DFT results

| Compound | System | Functional | Remark | Result |
|---|---|---|---|---|
| nitrogen substituting for oxygen in amorphous indium gallium zinc oxide (In:Ga:Zn = 10:1:1) | O site originally coordinated by Zn (1.97 Å), two In (2.13 and 2.21 Å) and Ga (2.15 Å) | hybrid DFT (HSE06) | a learned potential made the glass; not checked against measurements, and a related check on crystals missed; one site in one model | reaction energy of filling the O vacancy (negative if favourable) (from ½N2, charge +2 when empty and -1 when filled, Fermi level at the conduction band minimum) 2.17 eV |
| N on O's site in amorphous In-Zn oxide (In:Zn = 5:1) | at an O site originally bonded to Zn at 1.97 Å, Zn at 2.01 Å, In at 2.16 Å, In at 2.18 Å | DD-PBE0 | a learned potential made the glass; not checked against measurements, and a related check on crystals missed; one site in one model | reaction energy of filling the O vacancy (negative if favourable) (from ½N2, charge 0 when empty and -1 when filled, Fermi level at the conduction band minimum) 0.11 eV; reaction energy of filling the O vacancy (negative if favourable) (from ½N2, charge +2 when empty and -1 when filled, Fermi level at the conduction band minimum) 0.83 eV |
| F-for-O substitution in amorphous Ga-Zn oxide with 1 Ga to every 5 Zn | O site, d(Ga–O) = 1.80, 1.82 Å and d(Zn–O) = 1.96 Å in the defect-free cell | HISS | a learned potential made the glass; not checked against measurements; one site in one model; a lower form of another sort isn't counted | reaction energy of filling the O vacancy (negative if favourable) (from ½F2, charge 0 when empty and +1 when filled, Fermi level at the conduction band minimum) -3.28 eV; reaction energy of filling the O vacancy (negative if favourable) (from ½F2, charge +2 when empty and +1 when filled, Fermi level at the conduction band minimum) -5.78 eV |
| F on O's site in amorphous In-Ga-Zn oxide (In:Ga:Zn = 2:1:2) | at an O site originally bonded to Ga at 1.90 Å, In at 2.04 Å, In at 2.11 Å | hybrid DFT (HSE06) | a learned potential made the glass; not checked against measurements; one site in one model | reaction energy of filling the O vacancy (negative if favourable) (from ½F2, charge 0 when empty and +1 when filled, Fermi level at the conduction band minimum) -4.02 eV; reaction energy of filling the O vacancy (negative if favourable) (from ½F2, charge +2 when empty and +1 when filled, Fermi level at the conduction band minimum) -3.77 eV |
| F on O's site in amorphous Ga-Zn oxide (Ga:Zn = 1:2) | at an O site originally bonded to Ga at 1.92 Å, Zn at 1.96 Å, Zn at 1.99 Å, Zn at 2.09 Å | HSE06 (relaxed in HSE06) | a learned potential made the glass; not checked against measurements; one site in one model; includes a lasting rearrangement of the glass | reaction energy of filling the O vacancy (negative if favourable) (from ½F2, charge 0 when empty and +1 when filled, Fermi level at the conduction band minimum) -3.56 eV; reaction energy of filling the O vacancy (negative if favourable) (from ½F2, charge +2 when empty and +1 when filled, Fermi level at the conduction band minimum) -4.32 eV |
| fluorine substituting for oxygen in amorphous indium gallium zinc oxide (In:Ga:Zn = 5:1:3) | O site, original bond lengths 1.79 Å (Ga), 1.88 Å (Zn), 2.10 Å (In) | HISS | a learned potential made the glass; not checked against measurements; one site in one model | reaction energy of filling the O vacancy (negative if favourable) (from ½F2, charge 0 when empty and +1 when filled, Fermi level at the conduction band minimum) -4.59 eV; reaction energy of filling the O vacancy (negative if favourable) (from ½F2, charge +2 when empty and +1 when filled, Fermi level at the conduction band minimum) -4.60 eV |
| F_O in low-density a-InGaZnO4 (5.53 g/cm³) | oxygen position formerly bound to one zinc (1.96 Å) and two indium atoms (2.05, 2.07 Å) | DD-PBE0 | a learned potential made the glass; not checked against measurements; one site in one model | reaction energy of filling the O vacancy (negative if favourable) (from ½F2, charge 0 when empty and +1 when filled, Fermi level at the conduction band minimum) -3.85 eV; reaction energy of filling the O vacancy (negative if favourable) (from ½F2, charge +2 when empty and +1 when filled, Fermi level at the conduction band minimum) -5.72 eV |
| N on O's site in amorphous In-Ga oxide (In:Ga = 3:1) | at an O site originally bonded to Ga at 2.01 Å, In at 2.07 Å, In at 2.08 Å, In at 2.28 Å | hybrid DFT (HSE06) | a learned potential made the glass; not checked against measurements, and a related check on crystals missed; one site in one model | reaction energy of filling the O vacancy (negative if favourable) (from ½N2, charge 0 when empty and -1 when filled, Fermi level at the conduction band minimum) 0.95 eV; reaction energy of filling the O vacancy (negative if favourable) (from ½N2, charge +2 when empty and -1 when filled, Fermi level at the conduction band minimum) 1.55 eV |
| fluorine substituting for oxygen in amorphous indium gallium zinc oxide (In:Ga:Zn = 4:2:3) | O site, d(O–Ga) = 1.89, 1.92 Å and d(O–In) = 2.29, 2.30 Å in the pristine structure | HISS | a learned potential made the glass; not checked against measurements; one site in one model | reaction energy of filling the O vacancy (negative if favourable) (from ½F2, charge 0 when empty and +1 when filled, Fermi level at the conduction band minimum) -5.12 eV; reaction energy of filling the O vacancy (negative if favourable) (from ½F2, charge +2 when empty and +1 when filled, Fermi level at the conduction band minimum) -4.52 eV |
| N on O's site in amorphous In-Ga oxide (In:Ga = 1:1) | mean over sites | DD-PBE0 | a learned potential made the glass; not checked against measurements, and a related check on crystals missed | reaction energy of filling the O vacancy (negative if favourable) (from ½N2, charge 0 when empty and -1 when filled, Fermi level at the conduction band minimum) -0.09 eV; reaction energy of filling the O vacancy (negative if favourable) (from ½N2, charge +2 when empty and -1 when filled, Fermi level at the conduction band minimum) -0.99 eV |
| nitrogen substituting for oxygen in amorphous indium gallium zinc oxide (In:Ga:Zn = 1:4:1) | on a threefold-coordinated O site with Ga neighbors at 1.80, 1.81 and 2.03 Å in the pristine host | HISS | a learned potential made the glass; not checked against measurements, and a related check on crystals missed; one site in one model | reaction energy of filling the O vacancy (negative if favourable) (from ½N2, charge 0 when empty and -1 when filled, Fermi level at the conduction band minimum) 0.51 eV; reaction energy of filling the O vacancy (negative if favourable) (from ½N2, charge +2 when empty and -1 when filled, Fermi level at the conduction band minimum) -2.80 eV |
| nitrogen substituting for oxygen in amorphous indium gallium zinc oxide (In:Ga:Zn = 4:1:1) | O site, d(Ga–O) = 1.85, 1.87 Å and d(In–O) = 2.13 Å in the defect-free cell | DFT (r2SCAN) | a learned potential made the glass; not checked against measurements, and a related check on crystals missed; one site in one model | reaction energy of filling the O vacancy (negative if favourable) (from ½N2, charge 0 when empty and -1 when filled, Fermi level at the conduction band minimum) 0.49 eV; reaction energy of filling the O vacancy (negative if favourable) (from ½N2, charge +2 when empty and -1 when filled, Fermi level at the conduction band minimum) 1.57 eV |
| Cl on O's site in amorphous In-Ga-Zn oxide (In:Ga:Zn = 3:1:1) | at an O site originally bonded to Zn at 2.07 Å, In at 2.12 Å, In at 2.16 Å, In at 2.22 Å | HISS | a learned potential made the glass; not checked against measurements; one site in one model | reaction energy of filling the O vacancy (negative if favourable) (from ½Cl2, charge 0 when empty and +1 when filled, Fermi level at the conduction band minimum) -1.83 eV; reaction energy of filling the O vacancy (negative if favourable) (from ½Cl2, charge +2 when empty and +1 when filled, Fermi level at the conduction band minimum) -2.46 eV |
| fluorine substituting for oxygen in amorphous indium gallium zinc oxide (In:Ga:Zn = 3:1:2) | oxygen position formerly bound to one gallium (1.80 Å) and two indium atoms (2.07, 2.24 Å) | HISS | a learned potential made the glass; not checked against measurements; one site in one model | reaction energy of filling the O vacancy (negative if favourable) (from ½F2, charge 0 when empty and +1 when filled, Fermi level at the conduction band minimum) -4.58 eV; reaction energy of filling the O vacancy (negative if favourable) (from ½F2, charge +2 when empty and +1 when filled, Fermi level at the conduction band minimum) -4.65 eV |
| F_O in a-In2O3 | at an O site with original In–O bond lengths of 2.12, 2.12, 2.18 and 2.25 Å | HSE06 (relaxed in HSE06) | a learned potential made the glass; not checked against measurements; one site in one model | reaction energy of filling the O vacancy (negative if favourable) (from ½F2, charge 0 when empty and +1 when filled, Fermi level at the conduction band minimum) -4.79 eV; reaction energy of filling the O vacancy (negative if favourable) (from ½F2, charge +2 when empty and +1 when filled, Fermi level at the conduction band minimum) -4.18 eV |
| chlorine substituting for oxygen in amorphous indium gallium zinc oxide (In:Ga:Zn = 3:2:1) | on the oxygen site formerly bound to gallium at 1.89 Å, zinc at 1.94 Å and indium at 2.18 and 2.49 Å | DD-PBE0 | a learned potential made the glass; not checked against measurements; one site in one model | reaction energy of filling the O vacancy (negative if favourable) (from ½Cl2, charge 0 when empty and +1 when filled, Fermi level at the conduction band minimum) -1.61 eV; reaction energy of filling the O vacancy (negative if favourable) (from ½Cl2, charge +2 when empty and +1 when filled, Fermi level at the conduction band minimum) -2.38 eV |
| fluorine substituting for oxygen in amorphous indium gallium zinc oxide (In:Ga:Zn = 1:1:4) | O site, d(Ga–O) = 1.85, 1.85 Å and d(Zn–O) = 1.92 Å in the defect-free cell | DFT (r2SCAN) | a learned potential made the glass; not checked against measurements; one site in one model | reaction energy of filling the O vacancy (negative if favourable) (from ½F2, charge 0 when empty and +1 when filled, Fermi level at the conduction band minimum) -4.72 eV; reaction energy of filling the O vacancy (negative if favourable) (from ½F2, charge +2 when empty and +1 when filled, Fermi level at the conduction band minimum) -4.63 eV |
| N-for-O substitution in amorphous In-Zn oxide with 1 In to every 5 Zn | at an O site with original Zn–O bond lengths of 1.94, 1.94, 2.03 and 2.14 Å | DFT (r2SCAN) | a learned potential made the glass; not checked against measurements, and a related check on crystals missed; one site in one model; in a larger cell the conduction band may take its electrons | reaction energy of filling the O vacancy (negative if favourable) (from ½N2, charge 0 when empty and -1 when filled, Fermi level at the conduction band minimum) 1.23 eV; reaction energy of filling the O vacancy (negative if favourable) (from ½N2, charge +2 when empty and -1 when filled, Fermi level at the conduction band minimum) 2.32 eV |
| F-for-O substitution in amorphous Ga-Zn oxide with 1 Ga to every 1 Zn | O site originally coordinated by Ga (1.83 Å) and three Zn (1.97, 2.07 and 2.31 Å) | DD-PBE0 | a learned potential made the glass; not checked against measurements; one site in one model | reaction energy of filling the O vacancy (negative if favourable) (from ½F2, charge 0 when empty and +1 when filled, Fermi level at the conduction band minimum) -3.64 eV; reaction energy of filling the O vacancy (negative if favourable) (from ½F2, charge +2 when empty and +1 when filled, Fermi level at the conduction band minimum) -6.59 eV |
| N-for-O substitution in amorphous In-Ga oxide with 1 In to every 5 Ga | O site, d(Ga–O) = 1.85, 1.86 Å and d(In–O) = 2.18 Å in the defect-free cell | hybrid DFT (HSE06) | a learned potential made the glass; not checked against measurements, and a related check on crystals missed; one site in one model | reaction energy of filling the O vacancy (negative if favourable) (from ½N2, charge 0 when empty and -1 when filled, Fermi level at the conduction band minimum) 0.26 eV; reaction energy of filling the O vacancy (negative if favourable) (from ½N2, charge +2 when empty and -1 when filled, Fermi level at the conduction band minimum) -1.51 eV |
| fluorine substituting for oxygen in amorphous indium gallium zinc oxide (In:Ga:Zn = 1:3:2) | oxygen position formerly bound to one gallium (1.87 Å) and two indium atoms (2.07, 2.07 Å) | DD-PBE0 | a learned potential made the glass; not checked against measurements; one site in one model | reaction energy of filling the O vacancy (negative if favourable) (from ½F2, charge 0 when empty and +1 when filled, Fermi level at the conduction band minimum) -3.27 eV; reaction energy of filling the O vacancy (negative if favourable) (from ½F2, charge +2 when empty and +1 when filled, Fermi level at the conduction band minimum) -5.78 eV |
| Cl-for-O substitution in amorphous In-Zn oxide with 1 In to every 3 Zn | O site originally coordinated by Zn (2.02 Å) and three In (2.11, 2.11 and 2.45 Å) | hybrid DFT (HSE06) | a learned potential made the glass; not checked against measurements; one site in one model | reaction energy of filling the O vacancy (negative if favourable) (from ½Cl2, charge 0 when empty and +1 when filled, Fermi level at the conduction band minimum) -1.49 eV; reaction energy of filling the O vacancy (negative if favourable) (from ½Cl2, charge +2 when empty and +1 when filled, Fermi level at the conduction band minimum) -0.56 eV |
| N_O in a-Ga2O3 | on a threefold-coordinated O site with Ga neighbors at 1.85, 1.85 and 1.96 Å in the pristine host | HSE06 (relaxed in HSE06) | a learned potential made the glass; not checked against measurements, and a related check on crystals missed; one site in one model | reaction energy of filling the O vacancy (negative if favourable) (from ½N2, charge 0 when empty and -1 when filled, Fermi level at the conduction band minimum) 0.14 eV; reaction energy of filling the O vacancy (negative if favourable) (from ½N2, charge +2 when empty and -1 when filled, Fermi level at the conduction band minimum) -1.25 eV |
| Cl-for-O substitution in amorphous In-Ga oxide with 1 In to every 2 Ga | on a threefold-coordinated O site with Ga neighbors at 1.86, 1.87 and 2.06 Å in the pristine host | DFT (r2SCAN) | a learned potential made the glass; not checked against measurements; one site in one model; includes a lasting rearrangement of the glass | reaction energy of filling the O vacancy (negative if favourable) (from ½Cl2, charge 0 when empty and +1 when filled, Fermi level at the conduction band minimum) -2.83 eV; reaction energy of filling the O vacancy (negative if favourable) (from ½Cl2, charge +2 when empty and +1 when filled, Fermi level at the conduction band minimum) -2.17 eV |
| Cl on O's site in amorphous In-Ga-Zn oxide (In:Ga:Zn = 1:2:1) | at an O site originally bonded to Zn at 1.93 Å, Zn at 1.94 Å, Zn at 2.01 Å, Ga at 2.02 Å | HISS | a learned potential made the glass; not checked against measurements; one site in one model | reaction energy of filling the O vacancy (negative if favourable) (from ½Cl2, charge 0 when empty and +1 when filled, Fermi level at the conduction band minimum) -2.77 eV; reaction energy of filling the O vacancy (negative if favourable) (from ½Cl2, charge +2 when empty and +1 when filled, Fermi level at the conduction band minimum) -3.04 eV |
| chlorine substituting for oxygen in amorphous indium gallium zinc oxide (In:Ga:Zn = 1:1:2) | O site originally coordinated by Zn (1.97 Å) and three In (2.12, 2.17 and 2.30 Å) | HSE06 (relaxed in HSE06) | a learned potential made the glass; not checked against measurements; one site in one model; includes a lasting rearrangement of the glass | reaction energy of filling the O vacancy (negative if favourable) (from ½Cl2, charge 0 when empty and +1 when filled, Fermi level at the conduction band minimum) -1.28 eV; reaction energy of filling the O vacancy (negative if favourable) (from ½Cl2, charge +2 when empty and +1 when filled, Fermi level at the conduction band minimum) -1.17 eV |
| F on O's site in amorphous In-Zn oxide (In:Zn = 1:2) | at an O site originally bonded to Zn at 1.99 Å, In at 2.17 Å, In at 2.19 Å, In at 2.35 Å | hybrid DFT (HSE06) | a learned potential made the glass; not checked against measurements; one site in one model | reaction energy of filling the O vacancy (negative if favourable) (from ½F2, charge 0 when empty and +1 when filled, Fermi level at the conduction band minimum) -5.36 eV; reaction energy of filling the O vacancy (negative if favourable) (from ½F2, charge +2 when empty and +1 when filled, Fermi level at the conduction band minimum) -4.34 eV |
| N on O's site in amorphous In-Zn oxide (In:Zn = 2:1) | at an O site originally bonded to In at 2.04 Å, In at 2.05 Å, In at 2.11 Å | hybrid DFT (HSE06) | a learned potential made the glass; not checked against measurements, and a related check on crystals missed; one site in one model | reaction energy of filling the O vacancy (negative if favourable) (from ½N2, charge 0 when empty and -1 when filled, Fermi level at the conduction band minimum) 1.55 eV; reaction energy of filling the O vacancy (negative if favourable) (from ½N2, charge +2 when empty and -1 when filled, Fermi level at the conduction band minimum) 1.73 eV |
| nitrogen substituting for oxygen in amorphous indium gallium zinc oxide (In:Ga:Zn = 2:1:1) | O site, d(O–Zn) = 1.91, 1.95 Å and d(O–In) = 2.18, 2.28 Å in the pristine structure | hybrid DFT (HSE06) | a learned potential made the glass; not checked against measurements, and a related check on crystals missed; one site in one model | reaction energy of filling the O vacancy (negative if favourable) (from ½N2, charge 0 when empty and -1 when filled, Fermi level at the conduction band minimum) 0.21 eV; reaction energy of filling the O vacancy (negative if favourable) (from ½N2, charge +2 when empty and -1 when filled, Fermi level at the conduction band minimum) 0.43 eV |
| fluorine substituting for oxygen in amorphous indium gallium zinc oxide (In:Ga:Zn = 1:3:6) | O site originally coordinated by Ga (1.84 Å) and three Zn (1.99, 2.01 and 2.07 Å) | HSE06 (relaxed in HSE06) | a learned potential made the glass; not checked against measurements; one site in one model | reaction energy of filling the O vacancy (negative if favourable) (from ½F2, charge 0 when empty and +1 when filled, Fermi level at the conduction band minimum) -4.44 eV; reaction energy of filling the O vacancy (negative if favourable) (from ½F2, charge +2 when empty and +1 when filled, Fermi level at the conduction band minimum) -4.67 eV |